Calculated properties

[HISS] monoclinic hafnium oxide, V_O–Sr_Hf pair, 3-coordinate O site, mean O–Hf bond length 2.08 Å, spin-only moments 0 μB (charge 0) and 1 μB (charge -1) (remark: the host also self-traps holes; such barriers missed their lab check, and real ones can be far lower): nonradiative hole capture barrier in the Marcus approximation, charge state -1 before capture = 2.22 eV